r2SCAN-D4//ωB97X-D3(BJ) predicts that the gas-phase ion-pair formation e⁻ + MoCl3Br → MoCl3⁺ + Br⁻ + e⁻ (remark: not checked against measurements) has a thermodynamic threshold energy at 0 K of 8.53 eV. r2SCAN-D4//ωB97X-D3(BJ) gives the gas-phase dissociative electron attachment e⁻ + GaMe3(SMe2) → GaMe3⁻ + Me2S (remark: not checked against measurements) a thermodynamic threshold energy at 0 K of 0.64 eV. r2SCAN-D4//ωB97X-D3(BJ) predicts that the gas-phase dissociative ionization e⁻ + AlMe(NH3) → Al(NH3) + CH3⁺ + 2 e⁻ (remark: not checked against measurements; a structure keeps a stray imaginary mode) has a thermodynamic threshold energy at 0 K of 12.88 eV. r2SCAN-D4//ωB97X-D3(BJ) predicts that the gas-phase ion-pair formation e⁻ + BF3(thf) → BF2(thf)⁺ + F⁻ + e⁻ (thf: tetrahydrofuran) (remark: not checked against measurements) has a thermodynamic threshold energy at 0 K of 8.70 eV. PBE0-D3(BJ)//ωB97X-D3(BJ) predicts that the dissociation of an isolated ZrF₂Cl₂ molecule into ZrFCl₂ and F⁻ upon capture of a free electron (remark: not checked against measurements) has a thermodynamic threshold energy at 0 K of 3.21 eV. ωB97M-V//ωB97X-D3(BJ) predicts that the gas-phase dissociative ionization e⁻ + Ti(tBu)Cl3 → Ti(tBu)Cl2 + Cl⁺ + 2 e⁻ (remark: not checked against measurements) has a thermodynamic threshold energy at 0 K of 17.13 eV. r2SCAN-D4//ωB97X-D3(BJ) predicts that the gas-phase dissociative electron attachment e⁻ + SeO2Cl → SeO2⁻ + Cl (remark: not checked against measurements) has a thermodynamic threshold energy at 0 K of -0.99 eV. r2SCAN-D4//ωB97X-D3(BJ) predicts that the gas-phase dissociative electron attachment e⁻ + TiCp(OH)2 → Ti(OH)2 + Cp⁻ (remark: not checked against measurements) has a thermodynamic threshold energy at 0 K of 2.31 eV. ωB97M-V//ωB97X-D3(BJ) gives the gas-phase dissociative electron attachment e⁻ + PPhCl2 → PPhCl⁻ + Cl (remark: not checked against measurements) a thermodynamic threshold energy at 0 K of 1.71 eV. PBE0-D3(BJ)//ωB97X-D3(BJ) predicts that the gas-phase electron-impact dissociative ionization GaOI + e⁻ → O⁺ + GaI + 2e⁻ (remark: not checked against measurements) has a thermodynamic threshold energy at 0 K of 16.91 eV. ωB97M-V//ωB97X-D3(BJ) predicts that the gas-phase ion-pair formation e⁻ + InMe(NH3) → InMe⁻ + NH3⁺ + e⁻ (remark: not checked against measurements) has a thermodynamic threshold energy at 0 K of 10.34 eV. ωB97M-V//ωB97X-D3(BJ) gives electron-impact ion-pair formation from gas-phase SnCl₃(OAc) yielding SnCl₃⁻ and rearranged OAc⁺ (remark: not checked against measurements) a thermodynamic threshold energy at 0 K of 7.20 eV. PBE0-D3(BJ)//ωB97X-D3(BJ) gives the EI fragmentation of gaseous W(PH₃) to W⁺ (W(PH₃) + e⁻ → W⁺ + PH₃ + 2e⁻) (remark: not checked against measurements; a ground state's spin is unsure; the neutral has a lower form) a thermodynamic threshold energy at 0 K of 8.49 eV. ωB97M-V//ωB97X-D3(BJ) predicts that the gas-phase dissociative electron attachment e⁻ + SiMe3(CH2Ph) → SiMe3⁻ + CH2Ph (remark: not checked against measurements) has a thermodynamic threshold energy at 0 K of 2.62 eV. PBE0-D3(BJ)//ωB97X-D3(BJ) gives the gas-phase ion-pair formation e⁻ + SnH2(thf) → SnH(thf)⁺ + H⁻ + e⁻ (thf: tetrahydrofuran) (remark: not checked against measurements) a thermodynamic threshold energy at 0 K of 7.83 eV. ωB97M-V//ωB97X-D3(BJ) gives the GeH₂(NCO)⁺ + H + 2e⁻ channel in electron ionization of gaseous GeH₃(NCO) (remark: not checked against measurements) a thermodynamic threshold energy at 0 K of 11.25 eV. B2GP-PLYP-D3(BJ)//ωB97X-D3(BJ) gives the gas-phase dissociative ionization e⁻ + ZnCl(NMe2) → ZnCl + NMe2⁺ + 2 e⁻ (remark: not checked against measurements; a ground state's spin is unsure; the ion is taken intact, though it has a lower isomer) a thermodynamic threshold energy at 0 K of 11.66 eV. ωB97M-V//ωB97X-D3(BJ) predicts that the gas-phase ion-pair formation e⁻ + GaMe2(vinyl) → GaMe2⁺ + C2H3⁻ + e⁻ (remark: not checked against measurements) has a thermodynamic threshold energy at 0 K of 8.80 eV. B2GP-PLYP-D3(BJ)//ωB97X-D3(BJ) predicts that the gas-phase dissociative ionization e⁻ + ZnMe(dmae) → ZnMe⁺ + dmae + 2 e⁻ (dmae: 2-dimethylaminoethoxo) (remark: not checked against measurements) has a thermodynamic threshold energy at 0 K of 11.56 eV. B2GP-PLYP-D3(BJ)//ωB97X-D3(BJ) predicts that Br⁻ formation from gaseous CBr₃I by electron-induced ion-pair dissociation, leaving CBr₂I⁺ (remark: not checked against measurements) has a thermodynamic threshold energy at 0 K of 6.59 eV. B2GP-PLYP-D3(BJ)//ωB97X-D3(BJ) predicts that the gas-phase dissociative electron attachment e⁻ + Ta(NtBu)(OH)2 → Ta(OH)2 + NtBu⁻ (remark: not checked against measurements; a ground state's spin is unsure; spin-contaminated) has a thermodynamic threshold energy at 0 K of 5.77 eV. r2SCAN-D4//ωB97X-D3(BJ) predicts that the gas-phase dissociative ionization e⁻ + BCl3(SMe2) → BCl2(SMe2) + Cl⁺ + 2 e⁻ (remark: not checked against measurements) has a thermodynamic threshold energy at 0 K of 17.55 eV. B2GP-PLYP-D3(BJ)//ωB97X-D3(BJ) predicts that the gas-phase dissociative ionization e⁻ + HfCp2Br2 → HfCp2Br⁺ + Br + 2 e⁻ (remark: not checked against measurements) has a thermodynamic threshold energy at 0 K of 9.96 eV. B2GP-PLYP-D3(BJ)//ωB97X-D3(BJ) predicts that the gas-phase ion-pair formation e⁻ + Hf(OEt)3 → Hf(OEt)2⁺ + OEt⁻ + e⁻ (remark: not checked against measurements) has a thermodynamic threshold energy at 0 K of 9.33 eV. ωB97M-V//ωB97X-D3(BJ) gives the gas-phase ion-pair formation e⁻ + GaHI → GaI⁺ + H⁻ + e⁻ (remark: not checked against measurements) a thermodynamic threshold energy at 0 K of 9.34 eV. PBE0-D3(BJ)//ωB97X-D3(BJ) predicts that the gas-phase dissociative electron attachment e⁻ + Co(MeCp)2 → Co(MeCp) + MeCp⁻ (remark: not checked against measurements) has a thermodynamic threshold energy at 0 K of 2.04 eV. ωB97M-V//ωB97X-D3(BJ) predicts that the gas-phase dissociative ionization e⁻ + Ti(SiH3)(OMe)3 → Ti(OMe)3 + SiH3⁺ + 2 e⁻ (remark: not checked against measurements) has a thermodynamic threshold energy at 0 K of 9.94 eV. CCSD(T)//ωB97X-D3(BJ) predicts that the dissociative attachment of a free electron to ZrH₃Cl (gas phase, products ZrH₃⁻ and Cl) (remark: not checked against measurements; a ground state's spin is unsure) has a thermodynamic threshold energy at 0 K of 4.58 eV. ωB97M-V//ωB97X-D3(BJ) predicts that the gas-phase ion-pair formation e⁻ + Hf(EtCp)(NMe2) → Hf(NMe2)⁺ + EtCp⁻ + e⁻ (remark: not checked against measurements; spin-contaminated) has a thermodynamic threshold energy at 0 K of 8.39 eV. ωB97M-V//ωB97X-D3(BJ) gives the gas-phase dissociative ionization e⁻ + W(tBu)F5 → WF5 + tBu⁺ + 2 e⁻ (remark: not checked against measurements) a thermodynamic threshold energy at 0 K of 8.28 eV. ωB97M-V//ωB97X-D3(BJ) gives the dissociative attachment of a free electron to IrH(PF₃)₄ (gas phase, products Ir(PF₃)₄⁻ and H) (remark: not checked against measurements) a thermodynamic threshold energy at 0 K of -0.36 eV. CCSD(T)//ωB97X-D3(BJ) gives Br⁻ formation from gaseous BBr₂ by electron-induced ion-pair dissociation, leaving BBr⁺ (remark: not checked against measurements) a thermodynamic threshold energy at 0 K of 9.08 eV.